{"formula": "amorphous InGaZnO₄ generated with a cooling rate of 270 K/ps", "case": "O atom (bonded to 1 In, 2 Ga and 1 Zn at 1.88 to 2.08 Å), defect-free quenched configuration #4", "xc": "r2SCAN", "remark": "such values missed their lab check; a learned potential made the glass", "¹⁷O quadrupole coupling C_Q (eQV_zz/h) [MHz]": 1.98, "EFG asymmetry parameter η": 0.17}
{"formula": "amorphous indium gallium zinc oxide with an atomic ratio of In:Ga:Zn = 1:2:1", "case": "O atom (bonded to 2 In and 1 Ga; 3.65 Å from the defect) at interstitial H (charge -1; as H on metal; nearest metals Ga at 1.7 Å, In at 2.1 Å, In at 2.4 Å, Zn at 2.8 Å and In at 3.0 Å)", "xc": "HSE06 on r2SCAN geometries", "remark": "such values missed their lab check; a learned potential made the glass; usually not the lowest form at this charge; includes a lasting rearrangement of the glass", "¹⁷O quadrupole coupling C_Q (eQV_zz/h) [MHz]": 4.93}
{"formula": "gallium zinc oxide (amorphous, 1 Ga per 1 Zn)", "case": "O atom (bonded to 4 Zn; 3.90 Å from the defect) at interstitial H (charge -1; as H on metal; nearest metals Zn at 1.7 Å, Zn at 1.9 Å, Ga at 2.4 Å, Ga at 3.2 Å and Zn at 3.3 Å)", "xc": "LAK on r2SCAN geometries", "remark": "such values missed their lab check; a learned potential made the glass; usually not the lowest form at this charge", "¹⁷O quadrupole coupling C_Q (eQV_zz/h) [MHz]": 1.33}
{"formula": "amorphous indium gallium zinc oxide with an atomic ratio of In:Ga:Zn = 4:2:3", "case": "O atom (bonded to 2 In, 1 Ga and 1 Zn; 2.47 Å from the defect) at an O vacancy holding one H (charge +1; as H on metal; the missing O was bonded to 2 In and 2 Zn; nearest metals Zn at 1.8 Å, Zn at 1.9 Å, In at 2.0 Å, In at 2.6 Å and In at 3.7 Å)", "xc": "r2SCAN", "remark": "such values missed their lab check; a learned potential made the glass", "¹⁷O quadrupole coupling C_Q (eQV_zz/h) [MHz]": -2.04, "EFG asymmetry parameter η": 0.44}
{"formula": "amorphous indium gallium zinc oxide with an atomic ratio of In:Ga:Zn = 10:1:1", "case": "O atom (bonded to 3 In; 4.00 Å from the defect) at an O vacancy (charge 0; the missing O was bonded to 2 In and 1 Ga; nearest metals Ga at 1.8 Å, In at 2.1 Å, In at 2.6 Å, In at 3.1 Å and In at 3.2 Å)", "xc": "LAK on r2SCAN geometries", "remark": "such values missed their lab check; a learned potential made the glass; it may ionize in a larger cell; the sign means little, as η is near 1", "¹⁷O quadrupole coupling C_Q (eQV_zz/h) [MHz]": 2.65}
{"formula": "amorphous In-Ga-Zn oxide (In:Ga:Zn = 2:3:1)", "case": "O atom (bonded to 2 In and 1 Ga at 1.84 to 2.10 Å), defect-free, quenched sample 2", "xc": "r2SCAN with semicore states", "remark": "such values missed their lab check; a learned potential made the glass", "¹⁷O quadrupole coupling C_Q (eQV_zz/h) [MHz]": 4.90}
{"formula": "amorphous indium gallium zinc oxide with an atomic ratio of In:Ga:Zn = 2:1:1", "case": "O atom (bonded to 1 In and 2 Ga at 1.83 to 2.10 Å), defect-free quenched configuration #3", "xc": "r2SCAN with semicore states", "remark": "such values missed their lab check; a learned potential made the glass", "¹⁷O quadrupole coupling C_Q (eQV_zz/h) [MHz]": 5.07}
{"formula": "amorphous indium gallium zinc oxide with an atomic ratio of In:Ga:Zn = 2:2:1", "case": "O atom (bonded to 1 In, 1 Ga and 2 Zn at 1.94 to 2.29 Å), defect-free quenched configuration #4", "xc": "HSE06 on r2SCAN geometries", "remark": "such values missed their lab check; a learned potential made the glass", "¹⁷O quadrupole coupling C_Q (eQV_zz/h) [MHz]": 3.02}
{"formula": "amorphous In-Ga-Zn oxide (In:Ga:Zn = 1:1:4)", "case": "O atom (bonded to 1 Ga and 3 Zn; 3.03 Å from the defect) at an O vacancy (charge +2; the missing O was bonded to 2 In, 1 Ga and 1 Zn; nearest metals In at 1.9 Å, Zn at 2.0 Å, Ga at 2.4 Å, In at 2.6 Å and Zn at 3.2 Å)", "xc": "HSE06 on r2SCAN geometries", "remark": "such values missed their lab check; a learned potential made the glass; the sign means little, as η is near 1", "¹⁷O quadrupole coupling C_Q (eQV_zz/h) [MHz]": 2.86}
{"formula": "amorphous In-Ga-Zn oxide (In:Ga:Zn = 1:4:1)", "case": "O atom (bonded to 2 In, 1 Ga and 1 Zn; to 2 In and 1 Ga without the defect; 3.36 Å from the defect) at interstitial H (charge -1; as a hydroxyl; nearest metals Ga at 2.4 Å, Ga at 2.5 Å, In at 2.6 Å, Ga at 2.7 Å and In at 2.9 Å)", "xc": "r2SCAN", "remark": "such values missed their lab check; a learned potential made the glass; metals trap two of the electrons, and in HSE06 such forms are almost never as stable as charge +1; includes a lasting rearrangement of the glass; the sign means little, as η is near 1", "¹⁷O quadrupole coupling C_Q (eQV_zz/h) [MHz]": 2.87, "EFG asymmetry parameter η": 0.93}
{"formula": "amorphous In-Ga oxide (In:Ga = 1:1)", "case": "O atom (bonded to 2 In and 2 Ga at 1.92 to 2.32 Å), defect-free, quenched sample 1", "xc": "r2SCAN", "remark": "such values missed their lab check; a learned potential made the glass", "¹⁷O quadrupole coupling C_Q (eQV_zz/h) [MHz]": 3.52, "EFG asymmetry parameter η": 0.27}
{"formula": "amorphous In-Ga-Zn oxide (In:Ga:Zn = 5:1:6)", "case": "O atom (bonded to 2 In and 1 Ga at 1.86 to 2.22 Å), defect-free, quenched sample 1", "xc": "r2SCAN with semicore states", "remark": "such values missed their lab check; a learned potential made the glass", "¹⁷O quadrupole coupling C_Q (eQV_zz/h) [MHz]": 3.65}
{"formula": "amorphous indium gallium zinc oxide with an atomic ratio of In:Ga:Zn = 1:3:2", "case": "O atom (bonded to 3 Ga at 1.88 to 1.96 Å), defect-free quenched configuration #4", "xc": "HSE06 on r2SCAN geometries", "remark": "such values missed their lab check; a learned potential made the glass", "¹⁷O quadrupole coupling C_Q (eQV_zz/h) [MHz]": 4.73}
{"formula": "amorphous indium gallium zinc oxide with an atomic ratio of In:Ga:Zn = 1:1:2", "case": "O atom (bonded to 1 In and 3 Zn at 1.94 to 2.28 Å), defect-free quenched configuration #6", "xc": "LAK on r2SCAN geometries", "remark": "such values missed their lab check; a learned potential made the glass", "¹⁷O quadrupole coupling C_Q (eQV_zz/h) [MHz]": -2.60}
{"formula": "indium zinc oxide (amorphous, 1 In per 1 Zn)", "case": "O atom (bonded to 3 In and 1 Zn at 2.03 to 2.23 Å), defect-free quenched configuration #3", "xc": "HSE06 on r2SCAN geometries", "remark": "such values missed their lab check; a learned potential made the glass", "¹⁷O quadrupole coupling C_Q (eQV_zz/h) [MHz]": -3.03}
{"formula": "In₂O₃ in the amorphous state", "case": "O atom (bonded to 4 In; 3.64 Å from the defect) at interstitial H (charge +1; as a hydroxyl; nearest metals In at 2.5 Å, In at 2.5 Å, In at 2.6 Å, In at 2.7 Å and In at 2.8 Å)", "xc": "r2SCAN", "remark": "such values missed their lab check; a learned potential made the glass", "¹⁷O quadrupole coupling C_Q (eQV_zz/h) [MHz]": -3.15, "EFG asymmetry parameter η": 0.59}
{"formula": "amorphous In-Ga-Zn oxide (In:Ga:Zn = 2:1:2)", "case": "O atom (bonded to 1 In and 3 Zn; 3.83 Å from the defect) at interstitial H (charge -1; as H on metal; nearest metals In at 1.8 Å, Zn at 1.8 Å, In at 3.0 Å, Zn at 3.1 Å and Zn at 3.2 Å)", "xc": "HSE06 on r2SCAN geometries", "remark": "such values missed their lab check; a learned potential made the glass; usually not the lowest form at this charge; the sign means little, as η is near 1", "¹⁷O quadrupole coupling C_Q (eQV_zz/h) [MHz]": -3.50}
{"formula": "indium zinc oxide (amorphous, 1 In per 5 Zn)", "case": "O atom (bonded to 4 Zn; 3.81 Å from the defect) at interstitial H (charge +1; as a hydroxyl; nearest metals Zn at 2.4 Å, In at 2.8 Å, Zn at 2.8 Å, Zn at 2.8 Å and In at 2.9 Å)", "xc": "HSE06 on r2SCAN geometries", "remark": "such values missed their lab check; a learned potential made the glass; includes a lasting rearrangement of the glass", "¹⁷O quadrupole coupling C_Q (eQV_zz/h) [MHz]": -3.15}
{"formula": "amorphous indium gallium zinc oxide with an atomic ratio of In:Ga:Zn = 3:1:1", "case": "O atom (bonded to 3 In and 1 Zn at 2.05 to 2.15 Å), defect-free quenched configuration #1", "xc": "LAK on r2SCAN geometries", "remark": "such values missed their lab check; a learned potential made the glass", "¹⁷O quadrupole coupling C_Q (eQV_zz/h) [MHz]": 3.45}
{"formula": "amorphous indium gallium zinc oxide with an atomic ratio of In:Ga:Zn = 4:1:1", "case": "O atom (bonded to 2 In and 1 Ga; 3.43 Å from the defect) at an O vacancy (charge +2; the missing O was bonded to 2 In and 1 Ga; nearest metals In at 2.1 Å, In at 2.2 Å, Ga at 2.2 Å, In at 3.2 Å and In at 3.9 Å)", "xc": "HSE06 on r2SCAN geometries", "remark": "such values missed their lab check; a learned potential made the glass", "¹⁷O quadrupole coupling C_Q (eQV_zz/h) [MHz]": 4.72}
{"formula": "gallium zinc oxide (amorphous, 5 Ga per 1 Zn)", "case": "O atom (bonded to 3 Ga; 3.16 Å from the defect) at an O vacancy (charge +2; the missing O was bonded to 3 Ga and 1 Zn; nearest metals Ga at 2.1 Å, Ga at 2.3 Å, Ga at 2.8 Å, Zn at 2.9 Å and Ga at 3.1 Å)", "xc": "r2SCAN", "remark": "such values missed their lab check; a learned potential made the glass; includes a lasting rearrangement of the glass", "¹⁷O quadrupole coupling C_Q (eQV_zz/h) [MHz]": 5.21, "EFG asymmetry parameter η": 0.31}
{"formula": "indium gallium oxide (amorphous, 3 In per 1 Ga)", "case": "O atom (bonded to 3 In at 2.07 to 2.15 Å), defect-free quenched configuration #4", "xc": "HSE06 on r2SCAN geometries", "remark": "such values missed their lab check; a learned potential made the glass", "¹⁷O quadrupole coupling C_Q (eQV_zz/h) [MHz]": 5.24}
{"formula": "indium gallium oxide (amorphous, 1 In per 5 Ga)", "case": "O atom (bonded to 2 In and 2 Ga at 1.84 to 2.64 Å), defect-free quenched configuration #2", "xc": "r2SCAN with semicore states", "remark": "such values missed their lab check; a learned potential made the glass; the sign means little, as η is near 1", "¹⁷O quadrupole coupling C_Q (eQV_zz/h) [MHz]": -2.92}
{"formula": "amorphous indium gallium zinc oxide with an atomic ratio of In:Ga:Zn = 3:1:2", "case": "O atom (bonded to 2 In and 1 Ga at 1.83 to 2.11 Å), defect-free quenched configuration #2", "xc": "r2SCAN with semicore states", "remark": "such values missed their lab check; a learned potential made the glass", "¹⁷O quadrupole coupling C_Q (eQV_zz/h) [MHz]": -4.63}